| Compound | Space group | Functional | Enthalpy of formation [eV atom⁻¹] |
|---|---|---|---|
| Ba3NTe | Cmcm | DFT (r2SCAN) | -1.1 |
| Hf$_{15}$N$_{16}$ | Im$\bar{3}$m | DFT (r2SCAN) | -1.9 |
| Cs$_3$Sc$_2$Br$_9$ | P6$_3$/mmc | hybrid DFT (HSE06) | -2.0 |
| LaNi9Ge2 | I41/amd | DFT (r2SCAN) | -0.3 |
| GeMo31O47N | P1 | r2SCAN+U | -1.9 |
| Cd$_2$Zn$_3$I$_8$ | P2$_1$/m | r2SCAN+rVV10 | -0.6 |
| Fe$_4$GaGe | P$\bar{6}$2m | DFT (r2SCAN) | 0.1 |
| Cs$_3$C$_8$ | R$\bar{3}$m | r2SCAN+rVV10 | -0.1 |
| CdZn2Se3 | Cc | r2SCAN+rVV10 | -0.8 |
| Cs$_2$MgGeTe$_2$Se$_2$ | P$\bar{4}$2$_1$m | HSE06+D3 | -1.0 |
| CsAl$_2$Ti$_2$F$_{15}$ | R$\bar{3}$c | DFT (r2SCAN) | -3.7 |
| Ti$_{16}$Ge$_8$O$_{47}$Te | P1 | hybrid DFT (HSE06) | -2.6 |